Calculated properties

* tetragonal SrS₂ (strontium disulfide) (I4/mcm): HSE06 total magnetic moment per atom 0.00 Bohr magnetons per atom
* RbScF4 (P4/mmm): r2SCAN total magnetic moment per atom 0.00 Bohr magnetons per atom
* tetragonal Al₂PdS₄ (I4/m): r2SCAN+rVV10 total magnetic moment per atom 0.00 Bohr magnetons per atom
* tetragonal CsSH (cesium hydrosulfide) (I4/m): r2SCAN+rVV10 total magnetic moment per atom 0.00 Bohr magnetons per atom
* orthorhombic Sn₂CuBa (Cmcm): r2SCAN+rVV10 total magnetic moment per atom 0.00 Bohr magnetons per atom
* tetragonal AlNdCa₂O₅ (P4mm): r2SCAN (remark: 4f moments left out) total magnetic moment per atom 0.00 Bohr magnetons per atom
* CsTaF6 (Ia-3): r2SCAN total magnetic moment per atom 0.00 Bohr magnetons per atom
* tetragonal GaMoIr₂ (I4/mmm): r2SCAN (remark: the magnetic order is undecided) total magnetic moment per atom 0.28 Bohr magnetons per atom
* triclinic Hg₄[B₃O₅(OH)]₂·H₂O (P1): r2SCAN total magnetic moment per atom 0.00 Bohr magnetons per atom
* GaH2(NH2) (Amm2): HSE06+D3 total magnetic moment per atom 0.00 Bohr magnetons per atom
* YBe2Al2 (P4/nmm): r2SCAN total magnetic moment per atom 0.00 Bohr magnetons per atom
* Ti2Ni-type RhHf₂: r2SCAN total magnetic moment per atom 0.00 Bohr magnetons per atom
* tetragonal AgTlK₂F₄ (P4/mmm): r2SCAN total magnetic moment per atom 0.00 Bohr magnetons per atom
* rhombohedral Ge₃Te₂Cl₂ (R3̄m): r2SCAN+rVV10 total magnetic moment per atom 0.00 Bohr magnetons per atom
* trigonal CdBiAgSe₃ (P3m1): r2SCAN+rVV10 total magnetic moment per atom 0.00 Bohr magnetons per atom
* BeGeN2 (Pm): HSE06 total magnetic moment per atom 0.00 Bohr magnetons per atom
* orthorhombic CdCl₂ (cadmium chloride) (Pnnm): r2SCAN+rVV10 total magnetic moment per atom 0.00 Bohr magnetons per atom
* LiMgSb (P63mc): HSE06 total magnetic moment per atom 0.00 Bohr magnetons per atom
* rhombohedral Cu₈Li₁₅Sb₆ (R3̄m): r2SCAN total magnetic moment per atom 0.00 Bohr magnetons per atom
* trigonal CdGe₅Te₆ (P3m1): r2SCAN+rVV10 total magnetic moment per atom 0.00 Bohr magnetons per atom
* orthorhombic TiBH (Cmcm): r2SCAN total magnetic moment per atom 0.00 Bohr magnetons per atom
* hexagonal perovskite Nb₄Ba₅O₁₅: r2SCAN total magnetic moment per atom 0.00 Bohr magnetons per atom
* ScRu3C (Pm-3m): PBEsol total magnetic moment per atom 0.00 Bohr magnetons per atom
* tetragonal CeNF (P4/nmm): r2SCAN+rVV10 total magnetic moment per atom 0.00 Bohr magnetons per atom